Si substituting for Al at the Σ5 (310)[001] symmetric tilt grain boundary in RhAl with the CsCl structure, substituted for the most compressed Al atom, one solute atom per 0.84 nm² of grain boundary by r2SCAN (remark: not checked against measurements) → solute segregation energy, referenced to a substitutional site in bulk RhAl (negative values favour segregation) -0.55 eV